Simulation summary

crystal & symmetry & theory & result \\
\hline
SrBiVO$_{5}$ & P$\bar{1}$ & PET-OMat-S+D3(BJ) (machine-learned potential) & shear modulus (Hill average) 25.79 GPa; Young's modulus (Hill average) 63.67 GPa; Poisson's ratio (Hill average) 0.234; longitudinal speed of sound in a polycrystal 3.637 km/s; transverse speed of sound in a polycrystal 2.142 km/s; elastic Debye temperature 281.7 K \\
Ti$_{3}$Cu$_{2}$ & I4/mmm & PET-MAD-S 1.6 (machine-learned potential) & shear modulus (Hill average) 49.82 GPa; Young's modulus (Hill average) 131.0 GPa; elastic constant C11 145.5 GPa; elastic constant C12 110.0 GPa; elastic constant C13 96.95 GPa; elastic constant C33 160.7 GPa \\